According to HSE06, the point defect Cl_{B} in YB₆ (yttrium hexaboride) [Pm3̄m] (1/24 substitution) (remark: doubtful) has a substitution energy E_sub of 4.5 eV.
According to SCAN+rVV10, the point defect Cu_{Al} (site 2 of 2) in D022 niobium trialuminide (1/27 substitution) (remark: doubtful: it includes the strain energy of another functional's geometry) has a substitution energy E_sub of 0.6 eV.
At the r²SCAN level, the point defect P_{O} (site 2 of 4) in SrCaRu₂O₆ [Amm2] (1/18 substitution) shows a substitution energy E_sub of 5.1 eV.
At the r²SCAN+D3(BJ) level, As substituting for Cu in Cu3N [Pm-3m] (1 in 24) shows a substitution energy E_sub of 2.3 eV.